Calculated properties

When a vacant cadmium site (Va_Cd) in Mg2Cd2TeSe3 [C2, no. 5] is calculated with r2SCAN+rVV10 with HSE06 band edges, the 300 K emission peak width (FWHM) for capture of a CBM electron by the -1 charge state is 0.36 eV.

We ran r2SCAN with HSE06 band edges on aluminum substituting for titanium (Al_Ti) in Pb3ZrTi2O9 [Cm, no. 8] (2a position with (x, y, z) = (0.31, 0, 0.82)) and found that its 300 K emission peak width (FWHM) for capture of a CBM electron by the 0 charge state is 0.55 eV.

When chromium substituting for aluminum (Cr_Al) in AlN is calculated with r2SCAN with HSE06 band edges, the full width at half maximum of the emission band at 300 K for hole capture at charge 0 is 0.62 eV.

We ran r2SCAN with HSE06 band edges on a vacant fluorine site (Va_F) in SrYF5 [C2/c, no. 15] (8f site at (0.24, 0.46, 0.6)) (remark: further charges may be stable) and found that its full width at half maximum of the emission band at 300 K for hole capture at charge 0 is 0.82 eV.